DFT results

Crystal & Case & Method & Remark & Number of contacts from film O to electrode Pt, normalized by interface area [per nm²] & d$_{min}$(O_film–Pt_electrode) [Å] & Average O–Pt contact length (O in the film, Pt in the electrode) [Å] & Number of contacts from film Hf to electrode Pt, normalized by interface area [per nm²] & d$_{min}$(Hf_film–Pt_electrode) [Å] & Average Hf–Pt contact length (Hf in the film, Pt in the electrode) [Å] \\
\hline
Pt(111)/Pca2_1-Hf$_{0.5}$Zr$_{0.5}$O$_{2}$(111)/Pt(111) junction in short circuit & 6 cation planes thick, ordered alloy, fcc Pt strained to fit the film, abrupt single-domain model, polarization counted from cubic fluorite, with 1 O added for each outermost cation at its top interface, polarized away from the top interface, at the interface that the polarization points toward & r²SCAN+rVV10 & not checked against measurements; an electrode reconstructed & 6.6 & 2.06 & 2.11 & 13.3 & 2.85 & 3.27 \\